crystal, space group, case, method, remark, result
Ti2SnPb3O9, P4mm, under biaxial strain of -1% in the (001) plane, DFT (PBE), -, theoretical VBM–CBM gap 1.6 eV
ZrSSe, -, "sheet, +0.5% in-plane biaxial strain", DFT (PBEsol), doubtful, electron affinity χ 5.2 eV